Calculated properties

restructured surface of fluorine-containing amorphous Al2O3 following uptake of 5.4 HF per nm², removal of one surface atom as AlF3(g), cell area 1.11 nm²
functional: HSE06//r2SCAN+rVV10
remark: not checked against measurements; a rebuilt layer, which a real surface needn't reach; an upper bound; one patch of a glass that a learned potential made
lowest removal energy found among the sites, with any ligands supplied by the surface: 2.96 eV